DFT results

When La7PCl12 in R-3 is calculated with r2SCAN+rVV10, the energy above the convex hull is 54 meV per atom, the cohesive energy of the solid is 4.91 eV/atom and the mass per unit volume is 3.79 g cm⁻³.